With PBEsol+SOC, we obtain for Cr₂Pd₃Pt₅ (Pm) (spins alternating (001) planes) a DOS near EF (about ±0.2 eV) of 1.212 states/eV per atom, a largest on-site spin moment of 2.665 μB and a maximum absolute local orbital moment of 0.111 μB.
Calculations on Ni₂Al (I4/mmm) with LDA yield a DOS near EF (about ±0.2 eV) of 0.599 states/eV per atom and an average Fermi velocity of 4.101 10⁵ m/s.
With PBEsol, we obtain for TiPtGe₂ (Pmc2₁) (-3% uniaxial strain along [010]) a DOS near EF (about ±0.2 eV) of 0.566 states/eV per atom, a strain energy per atom of 5.302 meV per atom and a uniaxial stress (+ tensile, − compressive) of -2.992 GPa.
Calculations on In₂B₂NAs₃ (Amm2) (at 3 GPa) with PBEsol (remark: doubtful) yield a DOS near EF (about ±0.2 eV) of 0.462 states/eV per atom.